First-principles data

| compound | symmetry | system | theory | remark | result |
|---|---|---|---|---|---|
| α-Al2O3 | R-3c | Ge on Al's site next to a vacancy of O, in its lowest form at each charge | HSE06 | not checked against measurements | Ω_rel for q = +1 with E_F at the valence-band maximum 1.3 Å^3; trace of the relaxation volume tensor for q = +1, E_F at the CBM 9.5 Å^3; slope of defect formation energy vs. (001) biaxial tensile strain, charge state +1, Fermi level at VBM 52 meV/%; minimum ∂E_form/∂ε over orientations, uniaxial tension along [100] with lateral relaxation, charge state +1, Fermi level at E_v -26 meV/%; maximum strain derivative of the defect formation energy over orientations, uniaxial tension along [100], charge state +1, Fermi level at the VBM 58 meV/% |
| 4H-SiC | P63mc | Be on Si's site, in its lowest form at each charge | DD-r²SCAN | the spin is unsure; not checked against measurements | Ω_rel at q = 0 0.0 Å^3; biaxial strain coefficient of the formation energy, (001) plane, tensile strain positive, charge state q = 0 36 meV/%; dE_f/dε for uniaxial stress ∥ [100] (ε > 0 in tension, q = 0, min. over orientations) 6 meV/%; strain derivative of the defect formation energy for uniaxial stress along [100] (tensile strain positive), charge state 0, maximum over defect orientations 18 meV/% |
| monoclinic hafnium oxide | P2_1/c, #14 | Cr_i defect, in the lowest form on its migration path | GGA-PBEsol | a rival form or path lies close; not checked against measurements | Ω_rel for q = +3 with E_F at the valence-band maximum 6.0 Å^3; trace of the relaxation volume tensor for q = +3, E_F at the CBM 10.5 Å^3 |
| diamond cubic Si | Fd-3m | vacancy of Si, in its lowest form at each charge | r²SCAN | the spin is unsure | Ω_rel at q = 0 -20.3 Å^3; lowest (most negative or least positive) strain derivative of the formation energy among defect orientations, (001) biaxial tension, q = 0 44 meV/%; (dE_f/dε_∥)_max over orientations, (001) biaxial strain, tension positive, q = 0 378 meV/%; dE_f/dε for uniaxial stress ∥ [110] (ε > 0 in tension, q = 0, min. over orientations) 21 meV/%; strain derivative of the defect formation energy for uniaxial stress along [110] (tensile strain positive), charge state 0, maximum over defect orientations 177 meV/% |
| diamond (carbon) | - | Ga_C defect, in its lowest form at each charge | HSE06 | - | Ω_rel for q = -1 with E_F at the valence-band maximum 10.8 Å^3; trace of the relaxation volume tensor for q = -1, E_F at the CBM 9.9 Å^3; slope of defect formation energy vs. (001) biaxial tensile strain, charge state -1, Fermi level at VBM -558 meV/%; rate of change of formation energy with axial tensile strain, stress applied along [110] only, charge -1, electron chemical potential at the valence band maximum -276 meV/% |
| fluorite-type cobalt disilicide | - | Mn_Co defect | r²SCAN | not checked against measurements | defect relaxation volume 4.6 Å^3; local magnetic moment on the solute atom 1.8 Bohr magnetons; defect-induced magnetic moment change ΔM 2.1 Bohr magnetons; dE_f/dε for biaxial strain in the (001) plane, tension positive -45 meV/%; strain coefficient of the formation energy for uniaxial stress along [100], tension positive -14 meV/% |
| wurtzite GaN | P63mc | F on N's site next to interstitial F, in its lowest form at each charge | HSE06 | not checked against measurements | Ω_rel for q = +1 with E_F at the valence-band maximum 13.2 Å^3; trace of the relaxation volume tensor for q = +1, E_F at the CBM 19.3 Å^3; slope of defect formation energy vs. (001) biaxial tensile strain, charge state +1, Fermi level at VBM -297 meV/%; minimum ∂E_form/∂ε over orientations, uniaxial tension along [100] with lateral relaxation, charge state +1, Fermi level at E_v -136 meV/%; maximum strain derivative of the defect formation energy over orientations, uniaxial tension along [100], charge state +1, Fermi level at the VBM -79 meV/% |
| β-silicon nitride | - | Zn_Si defect, in its lowest form at each charge | DD-r²SCAN | not checked against measurements | Ω_rel at q = 0 9.2 Å^3 |
| beta-gallium oxide | - | Cr_Ga defect, in its lowest form at each charge | HSE06 | not checked against measurements | Ω_rel for q = +2 with E_F at the valence-band maximum 1.3 Å^3; trace of the relaxation volume tensor for q = +2, E_F at the CBM 16.1 Å^3 |
| ZrSi | Cmcm | Zr on Si's site paired with interstitial Si, lowest such form found | r²SCAN | - | Ω_rel (supercell size: 96 sites) 33.7 Å^3; Bader charge of the Zr antisite atom 0.59 e; Q_Bader(Si_i) -1.16 e |